Calculated properties

At the r2SCAN+D3(BJ) level, a two-dimensional crystal of orthorhombic VSe5 in Cmcm (1L) (remark: doubtful: the k-mesh, or the interpolation on it, may be too coarse) shows an electronic density of states near the Fermi level (within about 0.2 eV) of 0.100 states/eV per atom.